Simulation summary

Cl4 Ga1 Na1 [P2$_1$2$_1$2$_1$] | PET-OMat-S (machine-learned potential) | formation energy: -1.58 eV per atom
Ta2 Te3 [P2$_1$/m], isolated sheet, number of layers: 1 | rVV10 | formation energy: -0.09 eV per atom
Ga1 Lu1 Ni1 Sc1 [I4/mmm] | BEEF-vdW (remark: doubtful: it includes the strain energy of another functional's geometry) | formation energy: -0.52 eV per atom
Hf5TiMo2C4N4 [C2] | PBEsol | formation energy: -1.15 eV per atom
Ca10 N4 S1 Se3 [P1] | vdW-DF2 (remark: doubtful: it includes the strain energy of another functional's geometry) | formation energy: -1.65 eV per atom
Fe1 Mn1 Ni3 Pd2 Pt1 [Pm] | rMS-RPBEl (remark: doubtful: it includes the strain energy of another functional's geometry) | formation energy: -0.10 eV per atom
Ge2 Nb3 Si1 Ti3 [P$\bar{6}$2m] | r2SCAN | formation energy: -0.67 eV per atom
Cr1 Se8 V3 [R$\bar{3}$m], isolated sheet, number of layers: 1 | SCAN+rVV10 (remark: doubtful: it includes the strain energy of another functional's geometry) | formation energy: -0.67 eV per atom